With PET-OMat-S (machine-learned potential), we obtain for Al2 In1 P1 Sb2 (Cm) a lowest zone-centre optic mode frequency (negative when imaginary) of 52.69 cm^-1.
With SevenNet-0 (machine-learned potential), we obtain for Al9 Mn3 Y1 (C2/m) a volume per atom of 15.5 Å^3/atom.